DFT results

LAK on r2SCAN geometries gives a Zn atom (bonded to 4 O; 3.99 Å from the defect) at interstitial H (charge +1; as a hydroxyl; nearest metals Ga at 2.5 Å, In at 2.6 Å, In at 2.7 Å, In at 2.9 Å and Ga at 2.9 Å) in a-InGaZnO4 (remark: such values missed their lab check; a learned potential made the glass; includes a lasting rearrangement of the glass) a ⁶⁷Zn quadrupolar coupling constant C_Q of 13.5 MHz.
LAK on r2SCAN geometries predicts that a Zn atom (bonded to 5 O; 2.52 Å from the defect) at interstitial H (charge -1; as a hydroxyl; nearest metals Zn at 2.4 Å, Zn at 2.5 Å, In at 2.6 Å, In at 2.6 Å and In at 3.1 Å) in amorphous In-Ga-Zn oxide (In:Ga:Zn = 5:1:6) (remark: such values missed their lab check; a learned potential made the glass; it may ionize in a larger cell; metals trap two of the electrons, and in HSE06 such forms are almost never as stable as charge +1; includes a lasting rearrangement of the glass) has a ⁶⁷Zn quadrupolar coupling constant C_Q of -14.4 MHz.
DFT (r2SCAN) gives a Zn atom (bonded to 5 O at 1.98 to 2.17 Å) in amorphous ternary oxide containing indium and zinc in a mole ratio of 5 to 1 (pristine, quenched model 2) (remark: such values missed their lab check; a learned potential made the glass) a ⁶⁷Zn quadrupolar coupling constant C_Q of -9.8 MHz and an EFG asymmetry parameter η of 0.73.
LAK on r2SCAN geometries gives a Zn atom (bonded to 4 O; 3.73 Å from the defect) at an O vacancy holding one H (charge -1; as H on metal; the missing O was bonded to 3 In and 1 Ga; nearest metals Ga at 1.6 Å, In at 2.2 Å, In at 2.4 Å, In at 2.5 Å and Ga at 3.4 Å) in a-In–Ga–Zn–O with cation ratio In:Ga:Zn = 2:1:2 (remark: such values missed their lab check; a learned potential made the glass; the structure isn't a minimum in HSE06; it may ionize in a larger cell; metals trap two of the electrons, and in HSE06 such forms are almost never as stable as charge +1) a ⁶⁷Zn quadrupolar coupling constant C_Q of 18.7 MHz.
DFT (r2SCAN) predicts that a Zn atom (bonded to 4 O; 3.62 Å from the defect) at an O vacancy (charge 0; the missing O was bonded to 4 Zn; nearest metals Zn at 1.5 Å, Zn at 1.9 Å, Zn at 2.2 Å, Zn at 2.3 Å and Zn at 3.3 Å) in amorphous In-Zn oxide (In:Zn = 1:3) (remark: such values missed their lab check; a learned potential made the glass; includes a lasting rearrangement of the glass) has a ⁶⁷Zn quadrupolar coupling constant C_Q of -17.7 MHz and an EFG asymmetry parameter η of 0.89.